1. CaTe (P63/mmc): DFT-r2SCAN shear modulus G 26 GPa, Young's modulus E 64 GPa
2. Zr$_{3}$TaNi$_{2}$ (Fd$\bar{3}$m): DFT-r2SCAN shear modulus G 44 GPa, Young's modulus E 120 GPa
3. cristobalite-type boron phosphate: r²SCAN+rVV10 shear modulus G 67 GPa, Young's modulus E 150 GPa
4. Ta3MnFe4Sb4 (P-43m): DFT-r2SCAN shear modulus G 89 GPa, Young's modulus E 223 GPa
5. Sc$_{2}$OS (P6$_{3}$/mmc): r²SCAN+rVV10 shear modulus G 99 GPa, Young's modulus E 242 GPa
6. DyZnGa (Pnma): DFT-r2SCAN shear modulus G 57 GPa, Young's modulus E 135 GPa
7. tristrontium uranate (P2$_{1}$/c): r²SCAN+U shear modulus G 45 GPa, Young's modulus E 118 GPa
8. LiCu$_{2}$O$_{3}$ (I$\bar{4}$m2): DFT-r2SCAN shear modulus G 21 GPa, Young's modulus E 59 GPa
9. TaMo3 (P4/mmm): DFT-r2SCAN shear modulus G 113 GPa, Young's modulus E 297 GPa
10. NaYSnTe$_{3}$ (Imm2): r²SCAN+rVV10 shear modulus G 22.1 GPa, Young's modulus E 55.5 GPa
11. TiSnO$_{4}$ (Pc): DFT-r2SCAN shear modulus G 91 GPa, Young's modulus E 238 GPa
12. ordered Ge$_{0.8}$Si$_{0.2}$Te (R3m): r²SCAN+rVV10 shear modulus G 31 GPa, Young's modulus E 73 GPa
13. Ag$_{2}$CdSiO$_{4}$ (I$\bar{4}$): DFT-r2SCAN shear modulus G 17 GPa, Young's modulus E 49 GPa
14. MgNb2O4 (P63/mmc): DFT-r2SCAN shear modulus G 52 GPa, Young's modulus E 141 GPa
15. NiRhBe$_{6}$ (Fm$\bar{3}$m): DFT-r2SCAN shear modulus G 78 GPa, Young's modulus E 202 GPa
16. Ti$_{3}$Bi (Pm$\bar{3}$n): DFT-r2SCAN shear modulus G 55 GPa, Young's modulus E 141 GPa
17. Sn$_{3}$As$_{2}$Te (P$\bar{3}$m1): r²SCAN+rVV10 shear modulus G 23 GPa, Young's modulus E 62 GPa
18. Rb4Pt (Cmcm): r²SCAN+rVV10 shear modulus G 3 GPa, Young's modulus E 7 GPa
19. ZnIn$_{2}$Ga$_{2}$As$_{4}$Te (Cm): r²SCAN+rVV10 shear modulus G 34 GPa, Young's modulus E 85 GPa
20. sodium orthoniobate (I$\bar{4}$3m): DFT-r2SCAN shear modulus G 52 GPa, Young's modulus E 126 GPa
21. Ga3AlSb2As2 (P-4m2): r²SCAN+rVV10 shear modulus G 39 GPa, Young's modulus E 98 GPa
22. Hf$_{2}$Zr$_{2}$CN$_{3}$ (R$\bar{3}$m): DFT-r2SCAN shear modulus G 172 GPa, Young's modulus E 422 GPa
23. Hf$_{3}$B$_{4}$N (R$\bar{3}$m): DFT-r2SCAN shear modulus G 225 GPa, Young's modulus E 525 GPa
24. Sc$_{2}$RuSn (F$\bar{4}$3m): DFT-r2SCAN shear modulus G 45 GPa, Young's modulus E 120 GPa